We ran r2SCAN on NbZrSi2Sb2 (P4mm) and found that its lowest zone-center optical phonon frequency (negative if imaginary) is 110.5 1/cm.

When TiWN2 (Pmmn) is calculated with HSE06 (remark: doubtful: it includes the strain energy of another functional's geometry), the ΔE_f is -1.04 eV atom⁻¹.

We ran MACE-MPA-0 (machine-learned potential) on VRu2 intermetallic (Immm) and found that its lowest zone-center optical phonon frequency (negative if imaginary) is 57.55 1/cm.

When cubic ReO3 (Pm-3m) (+0.5% uniaxial strain along [111]) is calculated with MACE-MPA-0 (machine-learned potential), the strain energy per atom is 0.176 meV per atom and the uniaxial stress (tension positive) is 0.834 GPa.

We ran PET-OMAD-S (machine-learned potential) on MgLaScIn intermetallic (F-43m) and found that its ΔE_f is -0.31 eV atom⁻¹.

We ran SevenNet-l3i5 (machine-learned potential) on AlMo5 intermetallic (Cmmm) and found that its lowest zone-center optical phonon frequency (negative if imaginary) is 97.72 1/cm.

We ran evGW0@PBEsol on ordered Mg0.5Cd0.5S (R-3m) and found that its computed band gap is 2.71 eV.

We ran PBEsol on V2Ru intermetallic (P-3m1) and found that its electronic density of states near the Fermi level (within about 0.2 eV) is 0.575 states/eV per atom, its Voigt–Reuss–Hill shear modulus is 115.7 GPa, its modulus of elasticity (Hill average) is 302.0 GPa, its elastic stiffness constant C11 is 402.6 GPa, its elastic stiffness constant C12 is 176.7 GPa and its elastic stiffness constant C13 is 193.3 GPa.